Simulation summary

Experiment gives KCeSiS4 (monoclinic, P21) a density of 3.176 g/cm³ (single crystal, from X-ray cell). r2SCAN+rVV10 predicts that KCeSiS4 (space group P21/m) has an E_hull of 0.0 meV per atom, an energy of cohesion of 4.85 eV atom⁻¹ and a calculated density of 3.19 g/cm3.

HSE06+SOC predicts that electrons in Sr3O(CO4) (space group I4/mcm) has a peak thermoelectric power factor per relaxation time at 300 K of 29 ×10¹⁰ W/(m K² s), a peak thermoelectric power factor per relaxation time at 600 K of 48 ×10¹⁰ W/(m K² s) and a peak thermoelectric power factor per relaxation time at 900 K of 54 ×10¹⁰ W/(m K² s).

r²SCAN predicts that CrAsTe (space group P2_13, no. 198) has an average on-site force constant of Cr of 149 N/m, an average on-site force constant of As of 133 N/m and an average on-site force constant of Te of 137 N/m.

r2SCAN+rVV10 predicts that WSn2O5 (space group P2_1/c, no. 14) (600 K) has a 50% thermal conductivity accumulation frequency at 100 nm grain size of 33 cm⁻¹ and a 90% thermal conductivity accumulation frequency at 100 nm grain size of 338 cm⁻¹.